The band of the O-H stretch of OH bonded to Si (2 modes per cell) at the reacting site before the step O-H* + Mo(NtBu)2(NMe2)2 → O-Mo(NtBu)2(NMe2)* + HNMe2 on (101)-oriented alpha-cristobalite SiO₂ with 4.9 Q3 Si-OH surface sites per nm² (1.6 nm² cell) was studied in r2SCAN+rVV10, where its mean length of the bonds involved in the stretch equals 0.964 Å and its bond-projected interatomic force constant in Cartesian coordinates equals 48.9 eV/Å².

Within r2SCAN+rVV10, the band of the symmetric Si-H stretch of SiH3 bonded to Ge (2 modes per cell) at the reacting site after the step Si2H6(g) → SiH3* + SiH3* (at the two atoms of one dimer (bare Ge and bare Ge)) on (2×1) Si(001) with H termination everywhere else (2.4 nm² cell) (remark: the product may have lower forms) is found to have a mean length of the bonds involved in the stretch of 1.485 Å and a bond-projected interatomic force constant in Cartesian coordinates of 16.7 eV/Å².